DFT results

C1 F1 S1 Sc3 (P2$_{1}$/m, no. 11) by r²SCAN => closest Sc–F contact distance 2.13 Å, closest Sc–C contact distance 2.23 Å, closest Sc–S contact distance 2.63 Å